DFT (PBEsol) run on Rb2CaSnCl5Br [Amm2] finished: mass per unit volume = 2.961 g/cc, mean nearest-neighbor separation = 2.847 Å, lattice parameter along the a axis = 5.398 Å, cell parameter along the b axis = 10.85 Å, lattice constant c = 11.24 Å, Ca–neighbour distance averaged over the 6 closest atoms = 2.711 Å
r2SCAN+D3(BJ) run on Sb2Se3 (antimony triselenide) [Pnma, #62], free-standing 2D crystal, 1 layer thick finished: electron affinity = 4.3 eV [observed: Sb2Se3 (Pnma): electron affinity = 4.15 eV]